DFT results

At the r2SCAN level, Pt$_{10}$GaPb (space group Pmmm, orthorhombic) shows a ρ of 19.51 g cm⁻³, a nearest-neighbor distance averaged over all atoms of 2.759 Å, a lattice constant a of 3.937 Å, a b of 4.014 Å, a unit-cell parameter c of 12.00 Å and a Ga-site bond length averaged over the 12 nearest neighbours of 2.756 Å.

At the PBEsol level, W2InC (space group P63/mmc) shows a ρ of 14.26 g cm⁻³, a nearest-neighbor distance averaged over all atoms of 2.322 Å, a lattice constant a of 3.093 Å, a unit-cell parameter c of 13.90 Å and a W-site bond length averaged over the 3 nearest neighbours of 2.114 Å.